DFT results

Crystal; Symmetry; System; Theory; Remark; Result; observed
Fe2PtPdNi4; P4/mmm; -; DFT (PBEsol); -; total magnetic moment per atom 1.17 μB per atom; -
Pb2Cd2SSe3; P3m1; -; DFT (LDA); doubtful: it includes the strain energy of another functional's geometry; ΔHf -0.38 eV atom⁻¹; -
cubic LiTiPtGa; No. 216; -; DFT (r2SCAN); -; "directionally averaged hole effective mass (harmonic mean) 0.965 m_0; median of the optical transition energies 2.757 eV"; -
triclinic Cu2HgPbS3Se; No. 1; P1-ordered, unlike-pair fraction 50%; hybrid DFT (HSE06); doubtful: it includes the strain energy of another functional's geometry; ΔHf -0.24 eV atom⁻¹; -
CsVAs2O7; C2; -; vdW-DF-cx; -; total magnetic moment per atom 0.18 μB per atom; -
V5RhCd2; P-4m2; -; DFT (r2SCAN); -; ΔHf 0.17 eV atom⁻¹; -
monoclinic Sr4Ca2SnGeSe8; No. 12; +1.2% shear deformation between [001] and [010]; DFT (PBEsol); doubtful; electron band mass 0.28 m_0; -
trigonal NbHf2Se2Te4; No. 156; -; hybrid DFT (HSE06); -; electronic density of states near the Fermi level (within about 0.2 eV) 0.451 states/eV per atom; -
trigonal CaBeNH; No. 156; -; DFT (PBEsol); -; compression modulus 87 GPa; -
monoclinic LiLu2NbO6; No. 14; +1.6% (010) biaxial strain; hybrid DFT (HSE06); -; electron band mass 1.35 m_0; -
Sn2BiInSe2S3; Cm; -; hybrid DFT (HSE06); -; "strong-absorption onset (α = 10 μm⁻¹) 1.032 eV; R at 589 nm 51.12 %; refractive index n (λ = 589 nm) 4.447; imaginary refractive index (589 nm) 2.593; refractive index n (λ = 193 nm) 1.173; imaginary refractive index (193 nm) 1.784"; -
monoclinic GeH2Br2 (dibromogermane); No. 12; -; r2SCAN+rVV10; -; calculated bandgap energy 2.62 eV; -
triclinic AlGa4NP4; No. 1; -1.6% (001) biaxial strain; hybrid DFT (HSE06); -; "largest P–ligand distance in the first coordination shell 2.365 Å; out-of-plane strain normal to (001) 1.192 %"; -
monoclinic BaAs3; No. 14; -; revPBE0; -; "strong-absorption onset (α = 10 μm⁻¹) 2.636 eV; R at 589 nm 30.11 %; refractive index n (λ = 589 nm) 3.432; imaginary refractive index (589 nm) 0.000; refractive index n (λ = 193 nm) 2.223; imaginary refractive index (193 nm) 2.347"; -
monoclinic CaSbO3; No. 12; -; DFT (PBEsol); -; Ca-site bond length averaged over the 12 nearest neighbours 2.902 Å; -
monoclinic C14H24N2NiO15P4; No. 15; under an applied pressure of 2 GPa; DD-r2SCANH; -; maximum atom-resolved spin moment 1.798 Bohr magnetons; -
hexagonal Ba2CuAgSb2; No. 187; -; hybrid DFT (HSE06); -; calculated bandgap energy 0.49 eV; -
rhombohedral CsFeF6; No. 148; -; PET-OMat-S (machine-learned potential); without LO-TO splitting; ω_max(Γ) 614 cm⁻¹; -
N-diniobium pentoxide; No. 12; -1% (001) biaxial strain; DFT (PBEsol); -; calculated bandgap energy 1.71 eV; Nb2O5 (phase not stated): band gap 3.4 eV (n-type)
tetragonal C4H8I4Sn; No. 114; -; rVV10; without LO-TO splitting; ω_max(Γ) 3082 cm⁻¹; -
tetragonal Zr4WMn5; No. 123; same cell size and shape as Ti4WMn5; PET-OMat-S (machine-learned potential); -; "arithmetic mean of the Voigt and Reuss shear moduli 93.98 GPa; polycrystalline Young's modulus (Hill) 255.9 GPa; elastic tensor component C11 508.1 GPa; elastic tensor component C12 213.3 GPa; elastic tensor component C13 206.8 GPa; elastic tensor component C33 503.6 GPa"; -
MoWO6; P4mm; -0.8% uniaxial strain along [110]; DFT (PBEsol); doubtful: two programs disagree under PBEsol; directionally averaged hole effective mass (harmonic mean) 2.097 m_0; -
Cu2CdSnS4; Pmm2; -; DFT (PBEsol); -; ΔHf -0.41 eV atom⁻¹; -
trigonal PbHg5S2Te4; No. 156; -; SG4; -; ΔHf -0.07 eV atom⁻¹; -